Calculated properties

According to r2SCAN+D3(BJ), the neutral Te self-interstitial (Te_i) in trigonal Hf2TaSe3Te3 in P3m1 (supercell size: 36 atoms) has a maximum host-atom displacement Δr_max of 1.288 angstrom.

According to r2SCAN, the neutral Se self-interstitial (Se_i) in trigonal scandium sesquiselenide in P-31c (supercell size: 40 atoms) has a maximum host-atom displacement Δr_max of 1.704 angstrom.

According to r2SCAN+D3(BJ), the neutral Li interstitial (Li_i) in hexagonal vanadium tungsten molybdenum sulfide V2WMoS8 in P-6m2 (supercell size: 36 atoms) has a maximum host-atom displacement Δr_max of 1.392 angstrom.

According to PBEsol, the neutral C interstitial (C_i) in orthorhombic intermetallic CaAu2Zn5 in Immm (supercell size: 24 atoms) has a maximum host-atom displacement Δr_max of 0.467 angstrom.

At the r2SCAN level, a neutral Xe interstitial in SrCuBiSe3 in P-1 (36-atom cell) shows a maximum host-atom displacement Δr_max of 0.568 angstrom.

According to r2SCAN, the neutral Cu self-interstitial (Cu_i) in trigonal intermetallic RuCu3Al6 in P3m1 (supercell size: 40 atoms) has a maximum host-atom displacement Δr_max of 0.363 angstrom.

According to PBEsol, the neutral Ar interstitial (Ar_i) in tetragonal intermetallic BaCa2LaCu in P4/mmm (supercell size: 30 atoms) has a maximum host-atom displacement Δr_max of 0.316 angstrom.

At the r2SCAN level, the neutral Sn self-interstitial (Sn_i) in hexagonal intermetallic Zr6FeSn2 in P-62m (supercell size: 27 atoms) shows a maximum host-atom displacement Δr_max of 2.588 angstrom.

According to r2SCAN, the neutral P self-interstitial (P_i) in orthorhombic indium aluminum phosphide In2AlP3 in C222 (supercell size: 24 atoms) has a maximum host-atom displacement Δr_max of 2.105 angstrom.

According to r2SCAN, a neutral B interstitial in Ba2Pd3AuSn4 in P-4m2 (30-atom cell) has a maximum host-atom displacement Δr_max of 0.510 angstrom.

According to PBEsol, the neutral H interstitial (H_i) in trigonal SrNiTeO6 in P312 (supercell size: 27 atoms) has a maximum host-atom displacement Δr_max of 0.254 angstrom.

According to r2SCAN, the neutral O interstitial (O_i) in tetragonal intermetallic La14InAl in P4/mmm (supercell size: 32 atoms) has a maximum host-atom displacement Δr_max of 0.160 angstrom.